Calculated properties

LiH2C5O4 in P-1 by r2SCAN → E_above_hull 135 meV/atom, energy of cohesion 5.54 eV atom⁻¹, theoretical density 1.76 g/cm³